Computed values

Crystal & Symmetry & System & Method & Specific surface energy [J m-2] \\
\hline
CoNiSi4 & P4/mmm & (100) surface, ending in half a plane of NiSi2 over CoSi2 & DFT (r2SCAN) & 1.8 \\
orthorhombic ZnBeSe2 & Pmc2_1, #26 & (010) facet, ZnSe termination above Be & DFT (r2SCAN) & 0.5 \\
Hf13S24 & P-1 & (001) surface, ending in S (out of 4 S) over half a plane of Hf, 3 S (out of 4 S), 2 Hf, 4 S, 2 Hf, 4 S and 3 Hf & DFT (r2SCAN) & 0.7 \\
orthorhombic ZrNb2C2 & Immm, #71 & (001) facet, a half-occupied layer of Zr termination above C & DFT (r2SCAN) & 2.7 \\
orthorhombic BaNb8O14 & Pbam, #55 & (100) facet, 3 O termination above O & DFT (r2SCAN) & 1.4 \\
orthorhombic ZrMoSi & Pnma, #62 & (101) facet, ZrSi termination above Zr & DFT (r2SCAN) & 2.4 \\
rhombohedral LiBiF6 & R-3, #148 & (0001) facet, a half-occupied layer of Li termination above 3 F & DFT (r2SCAN) & 0.3 \\
Ti3P-type Nb3Si & P42/n & (110) surface, ending in Nb over Nb, Nb and Si & DFT (r2SCAN) & 2.2 \\
monoclinic TaNb2C3 & C2/m, #12 & (131) facet, TaNb2C3 termination above TaNb2C3 & DFT (r2SCAN) & 1.6 \\
tetragonal SrNi2Sn2 & P4/nmm, #129 & (100) facet, SrNi2Sn2 termination above SrNi2Sn2 & DFT (r2SCAN) & 1.0 \\
hexagonal elpasolite Cs2NaCrF6 & - & (11-20) facet, 2 F termination above Cs2NaCrF2 & r2SCAN+U & 0.4 \\
orthorhombic GeSe2 & Ibam, #72 & (010) facet, Se termination above Ge & r2SCAN+rVV10 & 0.1 \\
WMo3 & Cmcm & (010) surface, ending in WMo3 over WMo3 & DFT (r2SCAN) & 3.1 \\
trigonal CaMg2As2 & P-3m1, #164 & (10-12) facet, a half-occupied layer of Ca termination above Mg & DFT (r2SCAN) & 0.8 \\
SrGa2Sb2 & R-3m & (0001) surface, ending in Ga over Sb & r2SCAN+rVV10 & 0.9 \\
trigonal Ba3ZnNb2O9 & P-3m1, #164 & (0001) facet, a half-occupied layer of Zn termination above BaO3 & DFT (r2SCAN) & 1.0 \\
RbTbS2 & R-3m & (10-11) surface, ending in half a plane of Rb over S & r2SCAN+rVV10 & 0.7 \\
BaCoS2 & P-1 & (001) surface, ending in BaCoS2 over BaCoS2, pattern: 2 of 2 that end so & DFT (r2SCAN) & 0.6 \\
tetragonal Ca4P2Te & I-42d, #122 & (110) facet, a half-occupied layer of Ca termination above P, Ca, Te, Ca, P, 2 Ca and P & r2SCAN+rVV10 & 1.0 \\
NiAs-type RhBi & P6_3/mmc, #194 & (10-11) facet, a half-occupied layer of Rh termination above Bi & DFT (r2SCAN) & 0.8 \\
tetragonal PdCrTeO6 & P4_2nm, #102 & (110) facet, 2 O termination above O & DFT (r2SCAN) & 0.7 \\
TbCo2B2 & I4/mmm & (001) surface, ending in half a plane of Tb over B & DFT (r2SCAN) & 2.1 \\
orthorhombic SmCrS3 & Pnma, #62 & (001) facet, S termination above Sm & DFT (r2SCAN) & 0.8 \\
rhombohedral Ba3(BO3)2 & R-3c, #167 & (01-12) facet, O termination above Ba & DFT (r2SCAN) & 0.6 \\
tetragonal Ga2GeS & I-42d, #122 & (001) facet, a half-occupied layer of Ga termination above GeS & DFT (r2SCAN) & 0.9 \\
TaVO4 & I41md & (100) surface, ending in O over TaVO2 & r2SCAN+U & 1.1 \\
tetragonal ScZrAl2 & P4/mmm, #123 & (110) facet, ScZrAl2 termination above ScZrAl2 & DFT (r2SCAN) & 1.4 \\
cubic BiNiSe & P2_13, #198 & (110) facet, a half-occupied layer of Se termination above Ni & DFT (r2SCAN) & 0.7 \\
Mn2Ge & P63/mmc & (11-20) surface, ending in Mn2Ge over Mn2Ge & DFT (r2SCAN) & 1.1 \\
tetragonal ZrOS & P4/nmm, #129 & (101) facet, S termination above O & DFT (r2SCAN) & 1.2 \\
Ti3Pd5 & P4/mmm & (110) surface, ending in Ti3Pd5 over Ti3Pd5 & DFT (r2SCAN) & 1.7 \\
triclinic C10H8CdClN3O2 & P-1, #2 & (100) facet, a half-occupied layer of H termination above H & r2SCAN+rVV10 & 0.1 \\